Calculations on an isolated slab with 8 metal-atom layers built from bulk ferroelectric Pca21 Hf0.5Zr0.5O2 in the (011) orientation (polar axis: c, ordering: alternate Hf and Zr planes, adsorbates: none) with r2SCAN+rVV10 (remark: not checked against measurements; it may have no barrier to the lower form; only metastable) yield a layer-averaged bond length for cation layer 7 (layer 1 at the positive polar face) of 2.119 Å and a layer-averaged bond length for cation layer 8 (layer 1 at the positive polar face) of 2.083 Å. Calculations on one Pb atom on a free-standing octahedral (1T) PtS2 monolayer missing one S atom from its upper face with HSE06+rVV10 on r2SCAN+rVV10 geometries (remark: the same calculation in r2SCAN+rVV10 missed its lab check; may not be converged) yield an energy at the top of the pass-through barrier, relative to the atom far from the sheet of -0.88 eV and an energy relative to an adatom on the pristine sheet at the transition state for passing through of 0.67 eV. Calculations on an Rh atom dissolved interstitially in amorphous Y2Si2O7 (+3 charge state, Fermi level at the middle of the gap, averaged over supercells using the most stable site in each) with DD-PBE0 on r2SCAN geometries (remark: not checked against measurements; a learned potential made the glass) yield a solution energy (atomic Rh reference) of -1.21 eV. Calculations on SiH3SiH2 adsorbed on Ru(0001) precovered with 11.8 F per nm² (1.02 nm² cell) with rev-vdW-DF2 (remark: an adsorbed state may be short-lived) yield an adsorbate net charge from Bader charge analysis of 0.67 e, an adsorption-induced work function shift Δφ of -1.00 eV and a top harmonic vibrational frequency of the adsorbed species of 2216 1/cm. With HSE06, we obtain for Ca on Ga's site next to Zn on Ga's site in wurtzite GaN (P63mc) (charge -1, spin 1/2, about Cs symmetry, nucleus: N with 4 Ga at 1.93 to 1.96 Å, 2.9 Å from the atom with the most spin, mean of 2 alike) a ¹⁴N principal hyperfine coupling constant (smallest in magnitude) of 1.21 MHz, an intermediate-magnitude principal value of the ¹⁴N hyperfine tensor of 1.21 MHz, an A(¹⁴N) principal value (largest in magnitude) of 8.40 MHz and a core spin-polarisation contribution to the ¹⁴N Fermi contact term of -2.29 MHz. Calculations on wurtzite AlN with B on 4.17% of the cation sites and Y on 4.17% of the cation sites (stress-free, one quasi-random Al44B2Y2N48 cell, uniform polarization reversal through the layered hexagonal structure) with HSE06 on r2SCAN+rVV10 geometries yield a computed E_gap (at the transition state) of 4.04 eV. With PBEsol on r2SCAN geometries, we obtain for the recoil ejection of MoH from the surface of initially bare Mo(110), then modified (added H: 21.5 per nm²) (kick along the outward normal to the group MoH as a whole with ligands that it shared with its neighbours, which has 10 Mo-Mo, 3 Mo-H and 1 H-Mo bonds to the surface and whose Mo lies 1.17 Å below the highest atom, 0.84 nm² cell at 0 K) (remark: the same calculation in r2SCAN missed its lab check on differences between elements' cohesive energies) an unrelaxed binding energy of MoH (cost of removal as a neutral unit, all atoms fixed) of 10.62 eV. With r2SCAN, we obtain for the oxygen vacancy near the interface between nitrided SiO2 and the polar faces of 4H-SiC (2.3 Å into the amorphous SiO2 from interface 1, the Si face, (0001), of 4H-SiC against nitrided SiO2, total charge 0, reaction: among the atoms of Si-Si + HF, a step that breaks Si-Si and F-H and forms Si-H, Si-H and Si-F) (remark: one path at one site in one model; not checked against measurements) a total-energy change from initial to final state of 0.15 eV.